{"formula": "Li2MnO2", "sg": "P-3m1", "case": "+1.5% uniaxial strain along [0001], other dimensions held", "xc": "SevenNet-l3i5 (machine-learned potential)", "lowest optical phonon at the zone centre (negative if imaginary) [cm⁻¹]": 187.9}
{"formula": "tetragonal Ag2Se", "sg": "I4/mmm", "xc": "LDA", "energy relative to the Cmcm structure [meV/atom]": 14.68}
{"formula": "monoclinic GeHf2O8Si", "sg": "C2/m", "xc": "HSE06@PBE", "calculated band gap [eV]": 3.56}
{"formula": "rhombohedral HfN5NbTi3", "sg": "R3m", "case": "-0.5% (0001) biaxial strain", "xc": "PBE", "volume [Å³/atom]": 10.2}
{"formula": "hexagonal GaInO3", "sg": "P63/mmc", "case": "-0.8% (0001) biaxial strain", "xc": "PBE", "strain normal to the (0001) plane [%]": 0.743}
{"formula": "trigonal ordered AlAs0.5Sb0.5", "sg": "P3m1", "xc": "PBEsol", "calculated smallest direct gap [eV]": 0.275}
{"formula": "Na5InS4", "sg": "P21/m", "xc": "PBE0@PBE", "calculated band gap [eV]": 3.72}
{"formula": "IInPTa", "case": "two-dimensional crystal", "xc": "PBE", "lattice constant a [Å]": 3.528, "mean distance to the nearest neighbour [Å]": 2.627, "height between the outermost atoms [Å]": 6.106}
{"formula": "tetragonal Fe2Ni9Pt", "sg": "P4/mmm", "xc": "MACE-MPA-0 (machine-learned potential)", "shear modulus (Hill average) [GPa]": 97.27, "Young's modulus (Hill average) [GPa]": 253.1, "elastic constant C11 [GPa]": 293.0, "elastic constant C12 [GPa]": 172.2, "elastic constant C13 [GPa]": 168.6, "elastic constant C33 [GPa]": 303.6}
{"formula": "orthorhombic O6PbTa2", "sg": "Pnma", "case": "+0.8% uniaxial strain parallel to [001]", "xc": "PBEsol", "energy relative to the unstrained cell [meV/atom]": 0.356, "uniaxial stress, positive in tension [GPa]": 1.214}
{"formula": "orthorhombic BaO6SrZr2", "sg": "Imm2", "xc": "PET-OMat-S (machine-learned potential)", "volume [Å³/atom]": 14.7}
{"formula": "HfTi3Si3Ge", "sg": "Pm", "case": "-1% uniaxial strain along [001]", "xc": "PBE", "density of states within about 0.2 eV of the Fermi level [states/eV per atom]": 0.298, "energy relative to the unstrained cell [meV/atom]": 0.741, "uniaxial stress, positive in tension [GPa]": -1.576}